Calculated properties

Ru5Pt7 in Cm, No. 8
functional: PBEsol
density of states within about 0.4 eV of the Fermi level: 1.034 states/eV per atom